Computed values

Q: What does r²SCAN+rVV10 give for WF6 adsorbed at a fluorinated α-Al2O3(0001) surface carrying 5.1 singly coordinated and 5.1 bridging F atoms per nm² (adsorbed as the whole molecule, 0.73 per square nanometre)?
A: The Q_Bader(adsorbate), net is -0.09 e and the VL shift upon adsorption is -0.69 eV.

Task: estimate the rev-vdW-DF2 result for MoI4(ads) on Si-terminated t-MoSi2(112) (H precoverage = 7.3 nm⁻²) (A = 1.24 nm²) (remark: the surface itself rearranges; the layer rearranges into a higher form than its reference, and a lower one may exist; it may split as it lands).
Answer: adsorbate net charge from Bader charge analysis -0.74 e, ΔWF on adsorption 0.09 eV and highest harmonic vibrational frequency of the adsorbate 208 cm^-1

Task: estimate the rev-vdW-DF2 result for O* on Si-terminated PtSi(011) (b < a < c) pre-covered with 15.8 Si nm⁻² (A = 1.58 nm²) (remark: the search may have missed a lower arrangement of the layer).
Answer: adsorbate net charge from Bader charge analysis -1.61 e, ΔWF on adsorption 0.01 eV and highest harmonic vibrational frequency of the adsorbate 676 cm^-1

Q: What does rev-vdW-DF2 give for CCHCC(O)CH2CH2CC adsorbed on the Ir(100) surface?
A: The adsorbate net charge from Bader charge analysis is -1.23 e, the work function change upon adsorption at one adsorbate per 1.19 nm² is -0.84 eV and the highest harmonic vibrational frequency of the adsorbate is 3036 cm^-1.

Q: What does rev-vdW-DF2 give for Al/Ru-terminated RuAl(110) with adsorbed cyclo-CH2CH2CHCHCH?
A: The adsorbate net charge from Bader charge analysis is -0.39 e, the work function change upon adsorption at one adsorbate per 1.01 nm² is -0.69 eV and the highest harmonic vibrational frequency of the adsorbate is 3062 cm^-1.

Task: estimate the rev-vdW-DF2 result for CH3CHCHCH2 adsorbed on the Rh(100) surface.
Answer: adsorbate net charge from Bader charge analysis -0.07 e, work function change upon adsorption at one adsorbate per 1.16 nm² -0.66 eV and highest harmonic vibrational frequency of the adsorbate 3042 cm^-1

Q: What does rev-vdW-DF2 give for atomic iodine on the nickel/silicon-terminated NiSi(111) surface precovered with oxygen at 10.4 atoms/nm² (A = 1.54 nm²) (remark: the surface itself rearranges; the layer rearranges into a lower form than its reference; the layer has a lower arrangement that the search missed; may include a further rebuilding of the surface)?
A: The adsorbate net charge from Bader charge analysis is -0.26 e, the ΔWF on adsorption is -0.14 eV and the highest harmonic vibrational frequency of the adsorbate is 116 cm^-1.

Task: estimate the rev-vdW-DF2 result for Al(C2H5)Cp adsorbed on Al/Cu-terminated η2-CuAl(001) (axes b < c < a).
Answer: adsorbate net charge from Bader charge analysis -1.04 e, work function change upon adsorption at one adsorbate per 1.23 nm² -0.34 eV and highest harmonic vibrational frequency of the adsorbate 3050 cm^-1

Q: What does rev-vdW-DF2 give for MoCl adsorbed on O-precovered (5.9 nm⁻²) Si-terminated Mo3Si(110) (A = 1.35 nm²)?
A: The adsorbate net charge from Bader charge analysis is 0.37 e, the ΔWF on adsorption is 0.10 eV and the highest harmonic vibrational frequency of the adsorbate is 384 cm^-1.

Task: estimate the rev-vdW-DF2 result for atomic hydrogen on the aluminum/iridium-terminated IrAl(110) surface precovered with chlorine at 8.8 atoms/nm² (A = 1.02 nm²) (remark: the surface itself rearranges).
Answer: adsorbate net charge from Bader charge analysis -0.24 e, ΔWF on adsorption -0.19 eV and highest harmonic vibrational frequency of the adsorbate 1994 cm^-1

Task: estimate the rev-vdW-DF2 result for SiHI2 on the Si-terminated RhSi(011) surface (MnP type, axes b < a < c) with a precoverage of 8.8 Cl per nm² (A = 1.58 nm²).
Answer: adsorbate net charge from Bader charge analysis 0.66 e, ΔWF on adsorption -0.41 eV and highest harmonic vibrational frequency of the adsorbate 1673 cm^-1

Q: What does r²SCAN+rVV10 give for SiHCl3/GaN(10-10), clean surface (adsorbed as the whole molecule, 1.01 per square nanometre) (remark: at best metastable, as a reacted form is lower in r2SCAN+rVV10)?
A: The Q_Bader(adsorbate), net is 0.03 e and the VL shift upon adsorption is -0.55 eV.